Computed values

## added fluorine atom in amorphous MoN, mean over cells, at the most stable site
DFT-r2SCAN results
remark: a most stable site has a host atom moved to another place, and a lower one may have been missed; a learned potential made the glass
distance from F to the nearest host atom: 2.11 Å
coordination number of F: 2.7

## Ag at the Σ19 (331)[1-10] symmetric tilt grain boundary in fcc Cu, 0.9 solute atoms per nm²
RPBE results
remark: the same calculation in r2SCAN missed its lab check
segregation energy from its most stable site in bulk Cu (negative if bound) (most stable site): -0.27 eV

## F⁻ formation from gaseous CFClI by electron-induced ion-pair dissociation, leaving CClI⁺
B2GP-PLYP-D3(BJ)//ωB97X-D3(BJ) results
remark: not checked against measurements
thermochemical threshold energy at 0 K: 9.35 eV

## tetragonal HfO2 in P42/nmc with La at 3.12% and Gd at 3.12% of the cation sites and O vacancies at 1.56% of the O sites for charge neutrality, stress-free, one quasi-random Hf30LaGdO63 cell
DFT-HSE06 results
remark: not checked against measurements; the tetragonal cell is distorted, and is tetragonal only on average
mean optical permittivity: 4.40

## the reaction cyclo[C(CH2CH3)(SiCl3)CHCHCHCH]* → (EtCp)* + SiCl3* on Si-terminated NiSi2(111)
optB88-vdW//rev-vdW-DF2 results
remark: the same calculation in rev-vdW-DF2 missed its lab check
activation barrier from the adsorbed reactant: 1.43 eV
energy of the transition state relative to the gas-phase reactant: 0.37 eV

## low-density a-InGaZnO4 (ρ = 4.75 g/cm³), Zn atom (bonded to 4 O at 1.87 to 2.07 Å), defect-free, quenched sample 6
LAK on r2SCAN geometries results
remark: such values missed their lab check; a learned potential made the glass; the sign means little, as η is near 1
quadrupole coupling C_Q of ⁶⁷Zn: 24.0 MHz

## unsupported (011) nanosheet comprising 8 cationic layers of orthorhombic Pca21-HfO2, polar axis c, with 2 H2O taken up on each face and 1 × (H⁺ taken off on the positive face and H⁺ added on the negative face) per 37 Å² cell
one-shot HSE06 on r2SCAN+rVV10 orbitals and geometries results
remark: this method missed its lab check; sensitive to the arrangement of H; the k-mesh can miss a band edge
ionisation energy (from the bulk band edge, polarization's positive face): 8.20 eV
ionisation energy (from the bulk band edge, polarization's negative face): 6.83 eV

## reaction Al(CH3CH(CH2)CH3)(MeCp)* → Al(MeCp)* + CH3CH(CH2)CH3* on Al/Sc-terminated Al3Sc(111)
harmonic transition-state theory on rev-vdW-DF2 results
remark: this method missed its lab check on barriers
log10 of the forward rate constant in s⁻¹ (200 °C): 5.2
log10 of the forward rate constant in s⁻¹ (300 °C): 6.5
log10 of the forward rate constant in s⁻¹ (400 °C): 7.4
log10 of the backward rate constant in s⁻¹ (300 °C, per site at unit coverages): 5.1